DFT results

| Crystal | Symmetry | Case | Theory | Remark | Maximum zone-center phonon frequency (no LO-TO splitting) [cm⁻¹] |
|---|---|---|---|---|---|
| Al4NPAs2 | R3m | - | PET-OMAD-S (machine-learned potential) | without LO-TO splitting | 681 |
| rock-salt TaC | Fm-3m | +1.5% uniaxial strain along [001] | DFT (PBE) | without LO-TO splitting | 553 |
| rhombohedral Mg<sub>2</sub>GeSiO<sub>6</sub> | #146 | - | SevenNet-0+D3(BJ) (machine-learned potential) | without LO-TO splitting | 743 |
| CoCl2 | - | sheet, +1.2% biaxial strain in its plane | r2SCAN meta-GGA | without LO-TO splitting | 258 |
| tetragonal Cd<sub>2</sub>SSe | #115 | uniaxial strain ∥ [100]: +2%, transverse dimensions constant | DFT (PBE) | without LO-TO splitting | 228 |
| orthorhombic MgZn<sub>2</sub>HgSe<sub>4</sub> | #25 | (001) in-plane biaxial strain of +1% | DFT (PBE) | without LO-TO splitting | 287 |
| trigonal AlB<sub>2</sub>P<sub>2</sub>Sb | #156 | P = 2.5 GPa | PET-OMat-S+D3(BJ) (machine-learned potential) | without LO-TO splitting | 743 |
| orthorhombic Sr<sub>2</sub>PdO<sub>3</sub> | #71 | (100) in-plane biaxial strain of +0.75% | MACE-MPA-0 (machine-learned potential) | without LO-TO splitting | 498 |